When Mn-doped Σ3 (112)[1-10] symmetric tilt grain boundary of fcc Rh (substituted for the most compressed Rh atom, one solute atom per 0.71 nm² of grain boundary) is calculated with r2SCAN (remark: this method missed its lab check), the segregation energy from a substitutional site in bulk Rh (negative if bound) is 0.05 eV.
When F at the Rh(111)/β-Si3N4(0001) coincidence interface (A = 1.56 nm² per solute, coincidence lattice of 25:3 surface meshes, azimuthal rotation 30°, Si3N4 strained by 2% and 2%) is calculated with r2SCAN (remark: not checked against measurements; an idealized interface, with no sites tried inside the Si3N4), the segregation energy from a substitutional site in bulk Rh (negative if bound) (most stable site) is -3.27 eV.